When the dilute limit of S doping in L21 Co2MnSi is calculated with r²SCAN (remark: it replaces Si; with a chemical potential of -1.51 eV for the replaced atom), the heat of solution from its element is 0.61 eV.